Calculated properties

ordered InAs0.75Sb0.25 in P3m1 / PBE / length of lattice vector a: 4.445 Å / c lattice constant: 14.63 Å / D_calc: 5.348 g/cm^3 / average nearest-neighbour interatomic distance: 2.703 Å / minimum atomic pair distance r_min: 2.678 Å